DFT results

Cs2MoSiN4 in F-43m (temperature: 300) was studied in Boltzmann equation in the hybrid HSE06, where its average κ$_{L}$ at 300 K (HSE06, BTE) equals 7.17 W/(m K), its lowest principal lattice thermal conductivity (LTC) at 300 K from an HSE06 phonon BTE calculation equals 7.17 W/(m K), its max-to-min anisotropy ratio of the phonon thermal conductivity at 300 K from HSE06 BTE calculations equals 1.00 and its mean relative phonon linewidth at 300 K (BTE, HSE06) equals 1.71 %. Ni2ZnGe in Fm-3m (spin-orbit: if heavy) was studied in linear response in r2SCAN, where its dimensionless e-ph coupling constant equals 0.61. ZnInNS in R3m, #160 was studied in HSE06 hybrid DFT, where its min[E$_{CB2}$(k) − E$_{CB1}$(k)] for k near the CBM (HSE06, up to 5 eV) equals 1.82 eV. Within r2SCAN meta-GGA, Sc$_{7}$B$_{8}$O$_{3}$ in P$\bar{3}$m1, #164 is found to have an E$_{f}$ of -1.7 eV atom⁻¹. Within r2SCAN meta-GGA, Nb2VGe2 in P4/mbm is found to have a bulk modulus B$_{0}$ of 173 GPa. Within PBEsol, with HSE06's band energies, AgCuAl$_{2}$S$_{4}$ in I$\bar{4}$2m, #121 is found to have a μ(m*$_{DOS}$/m$_{0}$)^(3/2) for electrons of 60 cm²/Vs and an electron mobility along the c axis of a tetragonal, trigonal or hexagonal crystal of 440 cm²/Vs. ZnBe$_{3}$Se$_{4}$ in P3m1, #156 (carriers: holes) was studied in PBEsol, with HSE06's band energies, where its μ$_{h}$ (best axis, full matrix elements) equals 140 cm²/Vs, its in-plane hole mobility (ab plane of a tetragonal, trigonal or hexagonal crystal) equals 140 cm²/Vs, its mobility of holes in the c direction for tetragonal, trigonal or hexagonal symmetry equals 8 cm²/Vs, its weighted hole mobility μ(m*$_{DOS}$/m$_{e}$)^(3/2) equals 69 cm²/Vs, its τ$_{m}$ (holes) equals 33 fs and its p-type Seebeck coefficient magnitude predicted by that model for 10¹⁸ carriers/cm³ equals 410 μV/K. LiCuO in I41/acd was studied in r2SCAN meta-GGA (remark: without LO-TO splitting), where its highest Γ-point phonon frequency equals 658 cm⁻¹. Within a fit to the RPA's screening (on r2SCAN's bands), Bi2Ti2O7 in Fd-3m is found to have an inverse screening length of 1.37 Å⁻¹. ordered Cd$_{0.5}$Zn$_{0.5}$O in P3m1, #156 was studied in r2SCAN meta-GGA, where its density ρ equals 6.26 g/cm^3, its decomposition energy ΔE$_{d}$ (compound minus competing phases) equals 92 meV/atom and its energy of cohesion equals 3.41 eV atom⁻¹. Within r2SCAN meta-GGA, Ni2HgCd in Fdd2 is found to have a maximum local magnetic moment of 0.66 Bohr magnetons, a spontaneous magnetization of 0.20 T, an absolute value of the spin polarization at E$_{F}$ of 18 % and a min(E$_{non}$-FM) − E$_{FM}$ of 10 meV per magnetic atom. Within Boltzmann equation in PET-MAD, on a structure that the potential relaxed and DFT didn't, KLaO$_{2}$ in R$\bar{3}$m, #166 (temperature: 300) is found to have an average lattice thermal conductivity at 300 K from the Boltzmann transport equation with a machine-learned potential of 4.49 W/(m K), a κ$_{ph}$ at 300 K along the most thermally conductive direction, from the BTE using a machine learning potential (MLP) of 5.68 W/(m K), a phonon thermal conductivity κ$_{ph}$ in the direction where it is lowest, from the Boltzmann equation with an ML potential at 300 K of 2.11 W/(m K), a κ$_{L}$,max/κ$_{L}$,min at 300 K (MLIP, BTE) of 2.70, an isotropic average of κ$_{l}$ at 300 K in the absence of isotopic disorder (MLFF-based Boltzmann transport calculation) of 4.50 W/(m K) and a phonon ⟨Γ/ω⟩ at 300 K (MLIP, BTE) of 3.33 %. AuSi$_{2}$P$_{3}$ in Cc, #9 was studied in HSEsol, where its E$_{f}$ equals -0.2 eV atom⁻¹. ThSn$_{2}$O$_{6}$ in Pca2$_{1}$, #29 (wavelength: 248, thickness: 2000, diameter: 80, bias: 5, gap: HSE06, bands: semilocal) was studied in a photodiode's simulation (drift-diffusion, with HSE06's gap and AMSET on r2SCAN's bands), where its bandwidth (BW) as a photodiode equals 5.01 GHz, its QE (λ = 248 nm) equals 100 %, its efficiency-bandwidth product equals 5.01 GHz and its saturation photocurrent density equals 512.6 A/cm². Cs3YSb2 in Ibam (temperature: 300) was studied in r2SCAN meta-GGA, where its lattice thermal conductivity along the most conductive direction at 300 K (BTE, r2SCAN) equals 0.67 W/(m K), its lattice contribution to the thermal conductivity at 300 K (directional average, single isotope per element, r2SCAN + BTE) equals 0.47 W/(m K), its relative weight of four-phonon processes in the scattering of heat-conducting phonons at 300 K (r2SCAN Boltzmann transport) equals 14.6 %, its κ-weighted median phonon MFP (r2SCAN, BTE, 300 K) equals 9.0 nm, its κ$_{L}$ along a at 300 K (BTE, r2SCAN) equals 0.37 W/(m K) and its b-axis κ$_{l}$ at T = 300 K obtained by solving the BTE with the r²SCAN functional equals 0.37 W/(m K). Within r2SCAN meta-GGA, Mo$_{7}$Re$_{4}$RuAl$_{2}$ in P4/mmm, #123 is found to have a bulk modulus B$_{0}$ of 273 GPa.